Computed values

| Compound | Symmetry | System | Theory | Remark | Result |
|---|---|---|---|---|---|
| adatom of Au on free-standing pentagonal monolayer PdSe$_{2}$ | - | - | HSE06 | such values missed their lab check | (+/0) CTL above the VBM 0.49 eV; (+/0) CTL below the CBM 1.73 eV; position of the +1/0 defect transition level relative to E$_{vac}$ -5.49 eV; (0/−) CTL above the VBM 1.28 eV; (0/−) CTL below the CBM 0.93 eV; position of the 0/-1 defect transition level relative to E$_{vac}$ -4.69 eV |
| 2H-moly disulfide | - | N interstitial defect (N$_\text{i}$) | DD-RSH-CAM | a lower state may be missing; this method missed its lab check | (0/−) CTL above the VBM 0.68 eV; (0/−) CTL below the CBM 0.79 eV |
| GeSi3 | P-4m2 | interstitial Li, an ordered alloy | DD-RSH-CAM + a hydrogenic model with r²SCAN's band mass | a lower state may be missing; this method missed its lab check | (+/0) CTL above the VBM 0.87 eV; (+/0) CTL below the CBM 0.03 eV |
| diamond-cubic Ge | Fd-3m | H on Ge's site | G0W0 from r²SCAN + r²SCAN relaxation energies | an unsure finite-size correction; spin-orbit coupling matters here, and is left out; a less sure level; a charge may not be stable; not converged with the cell's size; not checked against measurements | (−/2−) CTL above the VBM 0.56 eV |
| substitutional S on the Ge site in a freestanding puckered GeS monolayer | - | - | r²SCAN+rVV10 | one charge is never the lowest in HSE06 (negative U); an unsure charge correction; such values missed their lab check | (−/2−) CTL above the VBM 1.44 eV; (−/2−) CTL below the CBM 0.54 eV; position of the -1/-2 defect transition level relative to E$_{vac}$ -3.90 eV |
| wurtzite AlN | P63mc | interstitial Li | HSE06 + a hydrogenic model with r²SCAN's band mass | a lower state may be missing; the host's gap may be too narrow; this method missed its lab check | (+/0) CTL above the VBM 5.53 eV; (+/0) CTL below the CBM 0.06 eV |
| magnesium monoxide | - | Pt substitutional on Mg (Pt$_\text{Mg}$) | DD-RSH-CAM | spin-orbit coupling matters here, and is left out; less sure for a partly filled d or f shell; the host's gap may be too wide | (2+/+) CTL above the VBM 3.86 eV; (2+/+) CTL below the CBM 4.67 eV; (+/0) CTL above the VBM 4.36 eV; (+/0) CTL below the CBM 4.17 eV; (0/−) CTL above the VBM 6.23 eV; (0/−) CTL below the CBM 2.29 eV |
| α-trisilicon tetranitride | - | Li substitutional on Si (Li$_\text{Si}$), 6c site, 4-fold coordinated by nitrogen, average site–N distance 1.74 Å | r²SCAN with HSE06 band edges | the host's gap may be too narrow | (0/−) CTL above the VBM 1.15 eV; (0/−) CTL below the CBM 4.98 eV |
| trigonal yttrium oxide fluoride | - | N substitutional on F (N$_\text{F}$) | r²SCAN with HSE06 band edges | the host's gap may be too narrow | (3+/2+) CTL above the VBM 1.35 eV; (3+/2+) CTL below the CBM 5.28 eV; (2+/+) CTL above the VBM 2.02 eV; (2+/+) CTL below the CBM 4.61 eV; (+/−) CTL above the VBM 2.77 eV; (+/−) CTL below the CBM 3.86 eV |
| rutile tin(IV) oxide | - | Ba substitutional on Sn (Ba$_\text{Sn}$) | G0W0 from r²SCAN + r²SCAN relaxation energies | the host's gap may be too narrow; the carriers probably lie mostly on the host's atoms; not converged with the cell's size; not checked against measurements | (−/2−) CTL above the VBM 1.69 eV |
| alpha-quartz germanium(IV) oxide | P3$_{1}$21 | Ru interstitial defect (Ru$_\text{i}$) | HSE06 | a lower state may be missing; less sure for a partly filled d or f shell; a charge may not be stable; the host's gap may be too narrow; this method missed its lab check | (2+/+) CTL above the VBM 3.63 eV; (2+/+) CTL below the CBM 2.22 eV; (+/0) CTL above the VBM 3.80 eV; (+/0) CTL below the CBM 2.06 eV |
| alpha-quartz SiO2 | P3221 | interstitial Cu | r²SCAN with HSE06 band edges | a lower state may be missing; less sure for a partly filled d or f shell; the host's gap may be too narrow | (+/−) CTL above the VBM 6.08 eV; (+/−) CTL below the CBM 1.71 eV |
| trigonal tellurium | - | substitutional Sn atom (Sn$_\text{Te}$) | HSE06 | an unsure finite-size correction; spin-orbit coupling matters here, and is left out; may be too deep; a charge may not be stable; this method missed its lab check | (0/−) CTL above the VBM 0.08 eV; (0/−) CTL below the CBM 0.64 eV; (−/2−) CTL above the VBM 0.18 eV; (−/2−) CTL below the CBM 0.54 eV |
| monoclinic hafnium(IV) oxide | - | C interstitial defect (C$_\text{i}$), total magnetization (μB): 1 for q = -3, 0 for q = -4, metastable minimum for q = -4 | HISS | one charge is never the lowest (negative U); the same atoms are lower as another defect; this method missed its lab check | (3−/4−) CTL above the VBM 5.19 eV; (3−/4−) CTL below the CBM 1.39 eV |
| ordered Hf$_{0.5}$Zr$_{0.5}$O$_{2}$ | Cmmm | Zn substitutional on Hf (Zn$_\text{Hf}$) | DD-RSH-CAM | - | (−/2−) CTL above the VBM 1.76 eV; (−/2−) CTL below the CBM 4.69 eV |
| nitrogen substituting for oxygen in amorphous indium gallium zinc oxide (In:Ga:Zn = 1:1:4) | - | threefold O site in the pristine host, with Ga at 1.83 Å, Zn at 1.98 Å and In at 2.05 Å | HSE06 | a learned potential made the glass; not checked against measurements, and a related check on crystals missed; one site in one model | (+/−) CTL above the VBM 1.75 eV |
| O interstitial in amorphous In-Ga-Zn-O (In:Ga:Zn = 1:3:2) | - | at a site where it rests at charge 0 as a peroxide ion, with O bonded to Zn at 1.98 Å, Zn at 2.07 Å, and O bonded to Ga at 1.85 Å, Ga at 2.13 Å | r2SCAN | a learned potential made the glass; not checked against measurements, and a related check on crystals missed; one site in one model; includes a lasting rearrangement of the glass | (0/2−) CTL above the VBM 0.81 eV |
| beta-gallium sesquioxide | - | Cu substitutional on Ga (Cu$_\text{Ga}$), Ga site, CN = 6 (O), d$_{avg}$ = 2.00 Å, M = 2 μB (q = 0), 1 μB (q = -1) | HSE06 | - | (0/−) CTL above the VBM 2.07 eV; (0/−) CTL below the CBM 2.14 eV |
| zirconium(IV) silicate | I4$_{1}$/amd | Y substitutional on Si (Y$_\text{Si}$) | DD-RSH-CAM | the carriers may be the host's own; a charge may not be stable; this method missed its lab check | (3+/2+) CTL above the VBM 1.09 eV; (3+/2+) CTL below the CBM 6.89 eV |
| diamond cubic Si | Fd-3m | interstitial F | HSE06 | a lower state may be missing; this method missed its lab check | (+/−) CTL above the VBM 0.78 eV; (+/−) CTL below the CBM 0.36 eV |
| I-for-P substitution in suspended monolayer black phosphorus | - | - | HSE06 | such values missed their lab check | (0/−) CTL above the VBM 1.70 eV; (0/−) CTL below the CBM -0.10 eV; position of the 0/-1 defect transition level relative to E$_{vac}$ -3.76 eV |
| 2H-molybdenum(IV) selenide | - | Ru interstitial defect (Ru$_\text{i}$) | r²SCAN+rVV10 with HSE06 band edges | a lower state may be missing; less sure for a partly filled d or f shell | (0/−) CTL above the VBM 0.82 eV; (0/−) CTL below the CBM 0.57 eV |
| gallium mononitride | - | Pb substitutional on Ga (Pb$_\text{Ga}$), net magnetization 0 μB (q = +1), 1 μB (q = 0) | DD-r²SCAN | - | (+/0) CTL above the VBM 2.90 eV; (+/0) CTL below the CBM 0.79 eV |
| 4H-carborundum | - | Cu substitutional on Si (Cu$_\text{Si}$), at the 2b Wyckoff position with 4 C nearest neighbours, average distance 1.89 Å | DD-RSH-CAM | less sure for a partly filled d or f shell; this method missed its lab check | (+/0) CTL above the VBM 0.22 eV; (+/0) CTL below the CBM 3.11 eV; (0/−) CTL above the VBM 1.20 eV; (0/−) CTL below the CBM 2.14 eV; (−/2−) CTL above the VBM 1.69 eV; (−/2−) CTL below the CBM 1.65 eV |
| AlSb | F-43m | B on Sb's site | r²SCAN+rVV10 with HSE06 band edges + a hydrogenic model with r²SCAN's band mass | spin-orbit coupling matters here, and is left out | (0/−) CTL above the VBM 0.06 eV; (0/−) CTL below the CBM 1.70 eV; (−/2−) CTL above the VBM 0.22 eV; (−/2−) CTL below the CBM 1.54 eV |
| 2H-tungsten(IV) selenide | - | Ta substitutional on W (Ta$_\text{W}$) | r²SCAN+rVV10 with HSE06 band edges + a hydrogenic model with r²SCAN's band mass | spin-orbit coupling matters here, and is left out; less sure for a partly filled d or f shell; this method missed its lab check | (0/−) CTL above the VBM 0.09 eV; (0/−) CTL below the CBM 1.41 eV |
| vacancy on an outer site of N in free-standing monolayer WSi2N4 | - | - | HSE06 | such values missed their lab check | (+/0) CTL above the VBM 0.31 eV; (+/0) CTL below the CBM 2.32 eV; position of the +1/0 defect transition level relative to E$_{vac}$ -5.17 eV; (0/−) CTL above the VBM 1.30 eV; (0/−) CTL below the CBM 1.34 eV; position of the 0/-1 defect transition level relative to E$_{vac}$ -4.18 eV |
| ordered In$_{0.125}$Al$_{0.875}$N | Cm | Ti substitutional on Al (Ti$_\text{Al}$), ordered compound, not a random alloy, Wyckoff site 4b, 4 × N at d$_{avg}$ = 1.90 Å | G0W0 from r²SCAN + r²SCAN relaxation energies | less sure for a partly filled d or f shell; the host's gap may be too narrow; not converged with the cell's size; not checked against measurements | (+/0) CTL above the VBM 3.70 eV |
| P-for-S substitution in a freestanding 1T-phase SnS$_{2}$ monolayer | - | - | HSE06 | such values missed their lab check | (+/−) CTL above the VBM 1.34 eV; (+/−) CTL below the CBM 1.18 eV; position of the +1/-1 defect transition level relative to E$_{vac}$ -6.10 eV |
| Sb on Mo's site in free-standing monolayer 2H-MoTe2 | - | - | dielectric-dependent range-separated hybrid r²SCAN | the defect holds the carrier little better than the perfect sheet does; such values missed their lab check | (−/2−) CTL above the VBM 1.86 eV; (−/2−) CTL below the CBM 0.05 eV; position of the -1/-2 defect transition level relative to E$_{vac}$ -3.54 eV |
| α-beryllium monoxide | - | Mo interstitial defect (Mo$_\text{i}$) | G0W0 from r²SCAN + r²SCAN relaxation energies | a lower state may be missing; less sure for a partly filled d or f shell; an unsure finite-size correction; the host's gap may be too narrow; not converged with the cell's size; not checked against measurements | (2−/4−) CTL above the VBM 9.21 eV |
| red copper oxide | Pn$\bar{3}$m | C substitutional on Cu (C$_\text{Cu}$) | HSE06 + a hydrogenic model with r²SCAN's band mass | spin-orbit coupling matters here, and is left out | (+/0) CTL above the VBM 1.88 eV; (+/0) CTL below the CBM 0.15 eV |